Calculated properties

At the r²SCAN level, Sn$_{5}$Sb$_{6}$ [Cmmm] shows a formation energy of 0.05 eV per atom. According to PBEsol, TiMo2Ge [Fm-3m] has a formation energy of -0.04 eV per atom. At the r2SCAN+rVV10 level, Ba$_{2}$Sr$_{4}$Au$_{3}$Bi$_{3}$ [I4/mmm] shows a formation energy of -0.99 eV per atom. At the r²SCAN level, Sc$_{2}$HfN$_{3}$ [P$\bar{3}$m1] shows a formation energy of -2.15 eV per atom. According to r²SCAN, Ca$_{3}$LaSi$_{4}$ [Pmm2] has a formation energy of -0.66 eV per atom. At the r2SCAN+rVV10 level, HfBiSb [P4/nmm] shows a formation energy of -0.29 eV per atom. According to r²SCAN, ScMnFeAl [F-43m] has a formation energy of -0.16 eV per atom. At the r²SCAN level, Zn$_{2}$Si$_{2}$SbAs$_{3}$ [C2] shows a formation energy of -0.20 eV per atom. At the r²SCAN level, Pt$_{3}$AuO$_{6}$ [Cmmm] shows a formation energy of -0.46 eV per atom. According to r2SCANh, SrCaTa$_{2}$Nb$_{2}$O$_{12}$ [P2$_{1}$] has a formation energy of -3.22 eV per atom. According to r2SCAN+rVV10, KBiTeSe [R3m] has a formation energy of -0.82 eV per atom. When TiO2 (rutile, P42/mnm) is measured, the formation enthalpy is -218 kcal/mol, or -3.151 eV/atom (298 K). According to HSE06+D3, titanium dioxide (TiO$_{2}$) [R$\bar{3}$] has a formation energy of -3.10 eV per atom.